| Crystal | Symmetry | Case | Theory | Remark | Result | observed |
|---|---|---|---|---|---|---|
| RuCoNi2Si8 | P4/mmm | Al substituting for Ni, 1 in 4 | GGA-PBE | - | substitution energy 1.95 eV | - |
| MnGa | - | (110) slab, around 9 Å thick, {100} surface in the parent cubic setting, substitutional Pt on the outermost Ga sites | WC | - | work function 4.89 eV | - |
| Mg₆SnAs | Amm2 | V_Mg[0] (next to 10 Mg and 2 Sn), cell size N_atoms = 32 | LDA | - | density of states within about 0.4 eV of the Fermi level 0.358 states/eV per atom | - |
| CdSbSe₃ | C2/m | two-dimensional (2D) nanosheet, number of layers: 2 | PBE0@PBE | doubtful: the cells may differ in a second way, such as a distortion that only some of them made, so their differences needn't come from the stated change | ionization energy 6.65 eV | - |
| Ge₇Si₅ | Cm | V_Si[0] (site 1 of 5), Si-rich environment, 36 atoms per supercell | LDA | doubtful: it includes the strain energy of another functional's geometry | formation energy 3.14 eV | - |
| Bi₂TaSbO₈ | Cm | - | GGA-PBEsol | - | formation energy -1.88 eV/atom | - |
| zinc blende aluminum phosphide(110) slab | - | 11.7-Å-thick slab | PBE0@PBE | - | theoretical band gap 2.63 eV | bulk AlP (F-43m): band gap = 2.5 eV (300 K) |
| palladium tetrafluoride | I4₁md | - | HSE | - | theoretical band gap 2.84 eV | - |